First-principles data

Q: What does PBE0-D4//rev-vdW-DF2 give for gaseous Re2(CO)10 in the saturated vapor over solid Re2(CO)10 (molecular crystal, SG C2/c, 2 f.u./primitive cell) (remark: the same calculation in rev-vdW-DF2 missed its lab check on differences between like compounds; melting and decomposition are ignored; this method overstates metal-organics' vapor pressures, on average over tenfold)?
A: The molar fraction at a saturation vapour pressure of 1 Torr is 1.

Task: estimate the PBE0-D4//rev-vdW-DF2 result for gaseous Ga2(mmp)2(Me)4 in the saturated vapor over solid Ga2(mmp)2(Me)4 (molecular solid in P21/c, primitive cell of 2 formula units, assumed to pack like the corresponding indium compound) (remark: the same calculation in rev-vdW-DF2 missed its lab check on differences between like compounds; melting and decomposition are ignored; this method overstates metal-organics' vapor pressures, on average over tenfold).
Answer: molar fraction at a saturation vapour pressure of 1 Torr 1

Task: estimate the r2SCAN-D4//rev-vdW-DF2 result for gaseous Cu2(C10H21N2)2 in the saturated vapor over solid Cu2(C10H21N2)2 (C10H21N2 has SMILES CCC(C)N=C(C)[N-]C(C)CC) (molecular crystal in C2/c with Z = 2 in the primitive cell, ordered approximant of a disordered structure) (remark: the same calculation in rev-vdW-DF2 missed its lab check on differences between like compounds; melting and decomposition are ignored; this method overstates metal-organics' vapor pressures, on average over tenfold; the crystal's structure is less sure, from a coarse mesh; a very soft mode may overstate the entropy and pressure).
Answer: molar fraction at a saturation vapour pressure of 1 Torr 1

Q: What does r2SCAN-D4//rev-vdW-DF2 give for gaseous GaCl2H in the saturated vapor over solid Ga2Cl4H2 (molecular crystal, space group C2/c, 2 formula units per primitive cell) (remark: the same calculation in rev-vdW-DF2 missed its lab check on differences between like compounds; melting and decomposition are ignored; a very soft mode may overstate the entropy and pressure)?
A: The molar fraction at a saturation vapour pressure of 1 Torr is 0.00041.

Task: estimate the PBE0-D4//rev-vdW-DF2 result for gaseous Nb2Br10 in the saturated vapor over solid Nb2Br10 (molecular crystal, sp. gr. P-1, Z(primitive) = 1) (remark: the same calculation in rev-vdW-DF2 missed its lab check on differences between like compounds; melting and decomposition are ignored).
Answer: molar fraction at a saturation vapour pressure of 1 Torr 4.6e-06

Task: estimate the r2SCAN+rVV10//rev-vdW-DF2 result for gaseous ZnCl2 in the saturated vapor over solid ZnCl2 (layered structure, space group P42/nmc, 2 formula units per primitive cell) (remark: the same calculation in rev-vdW-DF2 missed its lab check on differences between like compounds; melting and decomposition are ignored).
Answer: molar fraction at a saturation vapour pressure of 1 Torr 0.99

Q: What does rev-vdW-DF2 give for gaseous Al3(NMe2)3H6 in the saturated vapor over solid Al3(NMe2)3H6 (molecular crystal, SG P21/c, 4 f.u./primitive cell) (remark: this method missed its lab check on differences between like compounds; melting and decomposition are ignored; this method overstates metal-organics' vapor pressures, on average over tenfold; this functional's sublimation energies depend on the pseudopotentials)?
A: The molar fraction at a saturation vapour pressure of 1 Torr is 1.

Task: estimate the r2SCAN+rVV10//rev-vdW-DF2 result for gaseous In3(C2H6Sb)3(Me)6 in the saturated vapor over solid In3(C2H6Sb)3(Me)6 (C2H6Sb has SMILES [CH3][Sb-][CH3]) (molecular crystal, SG P21/c, 4 f.u./primitive cell) (remark: the same calculation in rev-vdW-DF2 missed its lab check on differences between like compounds; melting and decomposition are ignored; a very soft mode may overstate the entropy and pressure).
Answer: molar fraction at a saturation vapour pressure of 1 Torr 1